Calculated properties

## Cs$_3$KCdCl$_6$ (space group R$\bar{3}$c, #167)
r²SCAN+rVV10 results
enthalpy of formation: -2.13 eV/atom

## ZrMn$_2$Ga$_5$ (space group I4/mmm, #139)
DFT (r2SCAN) results
enthalpy of formation: -0.37 eV/atom

## Nb$_3$Zn (space group Pm$\bar{3}$m, #221)
DFT (r2SCAN) results
enthalpy of formation: 0.01 eV/atom

## Pd8Cu3 (space group C2/m)
DFT (r2SCAN) results
enthalpy of formation: -0.06 eV/atom